Simulation summary

| crystal | system | functional | remark | result |
|---|---|---|---|---|
| rearranged form of amorphous SiO2 with OH, then modified (added HF: 4.1 per nm²) | recoil ejection of H2O from the surface, kick along the outward normal to the group H2O as a whole, which has no covalent bonds to the surface and whose H is outermost, 1.45 nm² cell at 0 K | HSE06 on r2SCAN geometries | not checked against measurements; a learned potential made the glass | rigid separation energy of neutral H2O from the surface (no atoms relaxed) 0.73 eV |
| one Ag atom inserted into an a-C:H network containing 36% hydrogen | Fermi energy at midgap | DD-PBE0 on r2SCAN geometries | not checked against measurements; the glass is a bond-switching model; charge or spin leaves the guest in some cells; an electronic state is unsure | preferred charge state 0.00 e |